First-principles data

1. GaAs (gallium monoarsenide), H_i defect, charge -1, C3v symmetry, local vibrational mode: the 2nd highest of 2, a bend or wag of H across its bond to Ga, 2-fold degenerate: r2SCAN harmonic wavenumber 757 cm-1, harmonic wavenumber (64-site cell, one k-point) 757 cm-1, harmonic wavenumber (D in place of the defect's H) 539 cm-1
2. clean Si(001)-(2×1) surface, band of the Si-Si stretch of Si bonded to two Cl and two Si (mixed with the symmetric Si-Cl stretch of Cl bonded to Si; the higher in wavenumber of 2 such; one mode per cell) at the reacting site after the step SiCl2(g) → SiCl2* (at the two atoms of one dimer (bare Si and bare Si)), cell area 2.4 nm²: r2SCAN+rVV10 (remark: the product may have lower forms) harmonic wavenumber 592 cm-1
3. (0001)-oriented β-Si3N4 with 6.0 NH2 and 6.0 NH surface species per nm², band of the rock of NH2 bonded to Mo (one mode per cell) at the reacting site after the step N-MoCl4* + NH3 → N-MoCl3(NH2)* + HCl (earlier: MoCl5 binds at N-H and loses Cl as HCl; one surface proton had also moved), cell area 1.5 nm²: rev-vdW-DF2 (remark: such values missed their lab check in r2SCAN+rVV10; the product may have lower forms) harmonic wavenumber 741 cm-1
4. baddeleyite-type hafnium(IV) oxide, nearest-neighbor S_O–H_i pair, charge +1, at a 3-fold site of O, C1 symmetry, local vibrational mode: the highest of 2, mainly a stretch of O-H: RPBE at r2SCAN's lattice harmonic wavenumber 3482 cm-1
5. InGaZnO4 (indium gallium zinc oxide) (P2/m), nearest-neighbor Al_Ga–V_O pair, Ga and Zn ordered in rows, charge +2, C1 symmetry, local vibrational mode: the highest of 4, mainly a stretch of O-Al: RPBE at r2SCAN's lattice (remark: its lab check passed, but had no case like this; the structure may be metastable in r2SCAN) harmonic wavenumber 785 cm-1
6. MgO (magnesium monoxide), nearest-neighbor B_Mg–B_Mg pair, charge 0, C2 symmetry, local vibrational mode: the 3rd highest of 6, shared by the defect's B and B: HSE06 at r2SCAN's lattice (remark: its lab check passed, but had no case like this; the structure may be metastable in r2SCAN) harmonic wavenumber 846 cm-1
7. AlN(10-10), with one NH2 on each top Al and one H on each top N, band of the bend of NH bonded to three Al (the 4th highest in wavenumber of 4 such; one mode per cell) at the reacting site after the step N-H* + SiMe3(NMe2) → N-SiMe3* + HNMe2, 0.9 nm² cell: rev-vdW-DF2 (remark: the product may have lower forms) harmonic wavenumber 876 cm-1
8. dimerized Ge(100)-(2×1) slab with one Ge–OH and one Ge–H bond per dimer (all Ge–OH on the same side of the row), gain peak (mostly the antisymmetric C-H stretch of CH3 bonded to N; the highest in wavenumber of 3 such) in the infrared difference spectrum (after less before, reacting groups only, field normal to the surface, 20 cm-1 line width) of the step O-H* + Hf(NMe2)4 → O-Hf(NMe2)3* + HNMe2, cell area 1.3 nm²: r2SCAN+rVV10 (remark: the product may have lower forms) harmonic wavenumber 3079 cm-1